compound; symmetry; functional; result
CsNbCl6 (cesium niobium chloride); C2/c; r2SCAN+rVV10 shifted to the HSE06 gap; "index of refraction at 589 nm almost perpendicular to the ab-plane 2.11; n (E ∥ b, λ = 589 nm) 2.13; refractive index for 589 nm light polarised at an angle of 5° to the a-axis 2.14"
Ti4CrIr3 intermetallic; P4/mmm; DFT-r2SCAN; "unsigned on-site spin magnetic moment (Cr, w/ SOC) 1.02 μ_B; total spin moment (SOC included) 0.47 μB per formula unit"
Y2AgTe (yttrium silver telluride); Cmcm; r2SCAN+rVV10; formation energy per atom -0.9 eV atom⁻¹
Ti2Zn2Al7; C2/m; DFT-r2SCAN; "plasma frequency ωp 4.23 eV; rms electron group velocity at EF 5.78 ×10⁵ m/s; ρ0λ product 17.5 ×10⁻¹⁶ Ω m²; ωp,min 2.99 eV; ωp,max 4.81 eV; ρ0λ along the best axis 12.8 ×10⁻¹⁶ Ω m²"
Co2NiGe; I4/mmm; DFT-r2SCAN; volume per atom 11 Å^3/atom
InSnSe2; R-3m; r2SCAN+rVV10; "reflection dip wavelength λ_dip 510 nm; reflectivity at the bottom of the spectral dip 45 %"
NaLiAc2Te4; P2/m; r2SCAN+rVV10; "E_above_hull 45 meV per atom; atomization energy per atom 4.17 eV atom⁻¹; density ρ 5.89 g/cc; formation enthalpy with spin-orbit coupling -1.605 eV atom⁻¹"
NdBiO4 (neodymium bismuth oxide); P2/c; DFT-r2SCAN; "Nd 5d orbital occupancy per atom 1.1; occupied Nd 5d band centre relative to the VBM -2.25 eV; Bi 6s orbital occupancy per atom 1.1; occupied Bi 6s band centre relative to the VBM -8.47 eV; Bi 6p orbital occupancy per atom 1.1; occupied Bi 6p band centre relative to the VBM -3.67 eV"
Pt2GaSi; Pmmn; DFT-r2SCAN; ρ × λ (worst axis) 14.7 ×10⁻¹⁶ Ω m²
Ta2NbRu intermetallic; Fm-3m; DFT-r2SCAN; "first-neighbor distance r(Ta–Nb) 2.78 angstrom; first-neighbor distance r(Ta–Ru) 2.78 angstrom"
KScW2O8; C2/c; DFT-HSE06; "calculated direct gap Eg^dir 4.78 eV; bandgap calculated with spin–orbit coupling (SOC) 4.68 eV; calculated direct gap Eg,dir with spin-orbit coupling included 4.75 eV"
YFe2B2C; I4/mmm; DFT-r2SCAN; "Y 4d partial density of states at the Fermi level per eV per Y atom 0.23; Fe 3d partial density of states at the Fermi level per eV per Fe atom 0.71; B 2p partial density of states at the Fermi level per eV per B atom 0.18; C 2p partial density of states at the Fermi level per eV per C atom 0.12"
Zn2CoF6 (zinc cobalt fluoride); R3; DFT-HSE06; largest unsigned sphere-projected magnetic moment among cobalt sites 2.64 μ_B
NaSrMnH6; F-43m; DFT-r2SCAN; "sodium electric field gradient (Vzz) -0.175 ×10²¹ V/m²; (Vxx − Vyy)/Vzz at the Na site 0.00; absolute value of the nuclear quadrupole coupling constant of sodium 0.439 MHz; maximum sodium nuclear quadrupole resonance (NQR) frequency 0.220 MHz; strontium electric field gradient (Vzz) -1.30 ×10²¹ V/m²; (Vxx − Vyy)/Vzz at the Sr site 0.00"
CaV3O5 (calcium vanadium oxide); P21/m; r2SCAN+U; single-crystal elastic constant C46 -4.6 GPa
TlPbTiBr6 (thallium lead titanium bromide); P1; r2SCAN+U+rVV10; "effective mass of electrons in the layer plane 6.5 m_e; conduction-band density-of-states effective mass 7.1 m_e; effective DOS Nc (T = 300 K) 4.8e+20 cm^-3; splitting between the lowest CB and the next like-spin CB 0.01 eV; exchange splitting between the conduction band minima of the two spin channels 0.57 eV; effective hole mass 4.9 m_e"
Ba3MnFe2O8; P-3m1; DFT-HSE06; "largest unsigned sphere-projected magnetic moment among iron sites 3.58 μ_B; largest unsigned sphere-projected magnetic moment among manganese sites 3.00 μ_B; largest unsigned sphere-projected magnetic moment among oxygen sites 0.25 μ_B"
La2Ni4SnP3; P-4m2; DFT-r2SCAN; "real part of the relative permittivity at 633 nm 2.9; optical dielectric constant (imaginary part, 633 nm) 15"
LiGdSe2 (lithium gadolinium selenide); R-3m; DFT-r2SCAN; Curie-Weiss temperature θCW -9.4 K
C14H18O3; P21; r2SCAN+rVV10; "conduction-band density-of-states effective mass 6.6 m_e; effective DOS Nc (T = 300 K) 4.2e+20 cm^-3; energy separation between the two lowest conduction bands 0.04 eV; effective hole mass 13 m_e; hole density-of-states effective mass 8.6 m_e; effective density of states at the valence band edge at room temperature 6.4e+20 cm^-3"
TiCoP; P21/m; DFT-r2SCAN; single-crystal elastic constant C46 3.9 GPa
InGaPaCl6 (indium gallium protactinium chloride); P-31c; r2SCAN+rVV10; "conduction-band density-of-states effective mass 15 m_e; effective DOS Nc (T = 300 K) 1.4e+21 cm^-3; splitting between the lowest CB and the next like-spin CB 0.00 eV; exchange splitting between the conduction band minima of the two spin channels 0.36 eV; hole density-of-states effective mass 20 m_e; effective density of states at the valence band edge at room temperature 2.3e+21 cm^-3"
Y3IrSi3 (yttrium iridium silicide); C2/m; DFT-r2SCAN; "DOS at the Fermi level (SOC included) 0.49 per eV per atom; atomization energy per atom with SOC 5.66 eV atom⁻¹"
Ti6Fe5Ni intermetallic; Cmmm; DFT-r2SCAN; magnetic moment at the Ni site 0.58 μ_B